According to r2SCAN, La₂MgSn₂ (space group P4/mbm, tetragonal) has an ε2^inter(0.5 eV) of 19, an ε2^inter(0.75 eV) of 18, an ε2^inter(1 eV) of 15, an ε2^inter(1.25 eV) of 18, an ε2^inter(1.5 eV) of 19 and an ε2^inter(2 eV) of 21.
At the HSE06 level, Ca₂IrO₆Ti (space group P2₁/c, monoclinic) shows a magnitude of the largest Ir magnetic moment within atomic spheres of 0.49 Bohr magnetons.
According to r2SCAN+rVV10, InTe₄Y₂ (space group Fd3̄m, cubic) has a free-carrier plasma energy without interband screening of 2.36 eV, an energy of the lowest-lying plasmon of 0.72 eV, a transparency bandwidth above the plasmon resonance of 0.13 eV, a solar-weighted absorptance of an optically thick sample of 72 %, a visible light transmission (VLT) through a 10 nm film of 54 % and an interband ε2 averaged over 800–2500 nm of 2.5.
According to r2SCAN, AuCrSe₄ (space group P2/m, monoclinic) has a net magnetic moment μ of 0.00 Bohr magnetons per atom.
According to r2SCAN+rVV10, C₂₆H₂₆Cl₄P₂W (space group P1̄, triclinic) has a magnitude of ms(W) with SOC of 1.02 Bohr magnetons and a net spin magnetic moment including spin–orbit interaction of 1.97 μB per formula unit.
According to r2SCAN+rVV10, Br₆LiRbTc (space group P3̄1c, trigonal) has a mean atomic spin moment of technetium including its induced spin density of 3 Bohr magnetons.
According to HSE06, As₂GdO₂YZn₂ (space group P4mm, tetragonal) has a theoretical bandgap energy of 1.78 eV.
According to r2SCAN, xenotime erbium(III) phosphate has a C11 of 304 GPa, a C12 of 33.4 GPa, a C13 of 106 GPa, a C33 of 398 GPa, a C44 of 84.3 GPa and a C66 of 21.4 GPa.
According to r2SCAN, Ba3TaN3Cl2 (space group P63cm) has a C11 of 104 GPa, a C12 of 39.7 GPa, a C13 of 34.0 GPa, a C33 of 100 GPa and a C44 of 25.3 GPa.
At the r2SCAN+rVV10 level, GeLaSb (space group Cmcm, orthorhombic) shows a C44 of 45.2 GPa, a C55 of 62.8 GPa and a C66 of 39.6 GPa.
At the r2SCAN level, CaY₇ (space group Fm3̄m, cubic) shows a number of electrons in occupied 4d states per Y atom of 2.1 and a normalized first moment of the occupied Y 4d projected density of states about EF of -0.91 eV.
At the r2SCAN+rVV10 level, C₃H₄N₉O₃Rb (space group P1̄, triclinic) shows an average Bader volume of Rb of 26.6 Å³, an average Bader volume of C of 6.7 Å³, an average Bader volume of O of 17.7 Å³, an average Bader volume of N of 12.4 Å³ and an average Bader volume of H of 3.6 Å³.